First-principles data

- Al3P2As in P3m1: PBEsol lowest optical phonon frequency at Γ (imaginary shown as negative) 74.86 cm⁻¹, ⟨ε_∞⟩ 8.703
- monoclinic NbWS4 in Cm: PBE+D3(BJ) cell parameter a 11.92 Å, b-axis lattice constant 3.231 Å, unit-cell edge length c 5.611 Å, density 6.303 g/cc, mean NN distance 2.417 Å, conventional unit cell angle β 99.05 °